Crystal  Space group  System  Method  Remark  Electron effective mass m* [m_e]
In$_2$Al$_2$BaO$_7$  P6$_3$/m, #176  under 4.5 GPa pressure  HSE06  -  0.38
AgAlIBr3  P1  -  HSE06  -  0.39
ZrICl  P1  P1 order  LDA  doubtful  0.86
ScRbS$_2$  P6$_3$/mmc, #194  at the lattice parameters of CsScS$_2$  HSE06  -  0.67
SnSi3O6  R3  -  SCAN  -  1.39
ordered Cd$_{0.75}$Hg$_{0.25}$Te  Fmm2, #42  uniaxially strained by +0.75% along [110]  HSE06  -  0.07
PtSnTiS$_6$  R3, #146  -1% (0001) biaxial strain  HSE06+D3  -  1.18
TiSi4C5  R3m  +2% uniaxial strain along [1-100], other dimensions held  r2SCAN  -  0.52
GaScY$_6$N$_8$  P2/m, #10  -  r2SCAN  doubtful  0.25
Cd5ZnSe3Te3  P3m1  -  r2SCAN  -  0.10
C$_8$H$_{10}$N$_2$O$_6$  P1, #1  under 4.5 GPa pressure  HSE06+D3  doubtful  3.19
Li2PbF6  P-31m  -  PBEsol+SOC  -  0.83
C$_{20}$H$_{16}$Br$_2$  P$\bar{1}$, #2  under 3 GPa pressure  rVV10  -  1.25
BiInCs$_2$Br$_6$  Fm$\bar{3}$m, #225  -1% (001) biaxial strain  r2SCAN  -  0.14
ordered In$_{0.5}$Ga$_{0.25}$Al$_{0.25}$P  R3m  (0001) plane strained biaxially by +1.6%, remaining dimensions unchanged  PBEsol  -  0.10
Al$_3$Se$_2$S  P3m1, #156  -  r2SCAN+D3(BJ)  -  0.54
SnGeSi$_4$N$_8$  Pm, #6  uniaxially strained by +0.5% along [100]  mBJ  -  0.50
Pb$_2$Hg$_3$Rb$_2$S$_8$  P$\bar{1}$, #2  -  AM05  -  0.47
Y$_4$In$_3$BN$_8$  P3m1, #156  under 10 GPa pressure  HLE17  -  0.16
PdPt$_3$S$_8$  R$\bar{3}$m, #166  -  rMS-RPBEl  -  0.40
Na2PtC6N6  P-31m  +1.5% biaxial strain in the (0001) plane  HSE06  -  3.38
AlCuMg$_2$S$_4$  I$\bar{4}$2m, #121  at the lattice parameters of Mg$_2$CuAlSe$_4$  HSE06  -  0.24
ZnNa$_2$Br$_4$  Cmmm, #65  -  r2SCAN  -  0.40
AgSeO2F  P21/m, no. 11  keeping the NaSeO2F lattice  r2SCAN  -  1.08
BiSc$_3$SeO$_5$  P2$_1$/m, #11  -  r2SCAN  doubtful  1.06
tungsten(IV) selenide (WSe$_2$)  P$\bar{6}$m2, #187  -  MS-PBEl  -  0.54
bismuth tungsten oxide (Bi$_2$WO$_6$)  Aea2, #41  -3% (001) biaxial strain  GAM  -  1.25
wolframite-type GaTaO4  P2/c  -  SG4  -  0.90
Al$_3$AgAs$_2$Se$_2$  P$\bar{4}$m2, #115  -  PBEsol  -  0.12
Zn$_2$PbO$_3$  Immm, #71  under 2.5 GPa pressure  r2SCAN  -  0.86
CaZn2O3  Immm  -  r2SCAN  -  0.31
LiUO3  R-3c  -  PBEsol  doubtful: the gap is so narrow that the bands may be inverted  2.47